Computed values

With PET-MAD-S 1.6 (machine-learned potential), we obtain for In4PSb3 (P-4m2) (on the lattice of In4AsSb3) a VRH shear modulus G of 22.71 GPa, an E_Hill of 57.91 GPa, a c11 of 78.61 GPa, a c12 of 17.37 GPa, a c13 of 32.99 GPa and a c33 of 61.87 GPa.
Calculations on Hf3 Si4 Zr1 (Pm) with PET-MAD-S 1.6 (machine-learned potential) yield a ΔHf of -0.9 eV per atom.
With PBE+D3(BJ), we obtain for Pt1 S2 (P-3m1) a ΔHf of -0.5 eV per atom. Experiment gives it a formation enthalpy of -0.382 eV/atom (298 K).
With DFT-PBEsol, we obtain for ScTaO4 (Cmmm) a harmonic average of the effective mass of holes over crystal directions of 2.248 m₀.
Calculations on La2 O5 S1 Ti2 (P4/mmm) with SCAN yield a N(E) within ~0.2 eV of EF of 0.367 states/eV per atom.
With DFT-PBEsol, we obtain for O1 Zn1 (+2.4% uniaxial strain along [0001]) an energy relative to the unstrained structure of 3.141 meV per atom and an applied uniaxial stress (σ > 0 for tension) of 3.673 GPa.
Calculations on InSn (P63/mmc) (-1% biaxial strain in the (11-20) plane) with DFT-PBEsol yield an avg. in-plane stress (+ = tension) of -0.406 GPa.
Calculations on Al1 In2 P2 Sb1 (I4mm) with DFT-PBE yield a calculated E_gap of 0.0 eV.
Calculations on a nanosheet of Al1 N1 (+0.8% biaxial strain in its plane) with DFT-PBE yield a mean nearest-neighbour distance of 1.825 Å, a separation of the outermost nuclei along the surface normal of 0.000 Å, a distance from aluminum to the closest atom in its first coordination shell of 1.825 Å and a maximum distance from Al to its first-shell neighbors of 1.825 Å.
Calculations on Bi1 Na2 O6 Sb1 (R3) (+1% biaxial strain in the (0001) plane) with DFT-PBE (remark: doubtful) yield a harmonic average of the effective mass of holes over crystal directions of 5.994 m₀.
With DFT (LDA), we obtain for In1 N2 Sc1 (P4/mmm) a B0 of 210 GPa.
Calculations on Hf2 N6 Nb3 Ti1 (P3m1) (+1.5% uniaxial strain along [11-20]) with DFT (LDA) yield a cell volume per atom of 10 A^3/atom.